At the AM05 level, Ti3NbAl2Ru6 (C2/m) (remark: doubtful: it includes the strain energy of another functional's geometry) shows an alloy formation enthalpy from the P4/mmm parent compounds TiNbRu2 and TiAlRu2 of -64.16 meV per atom.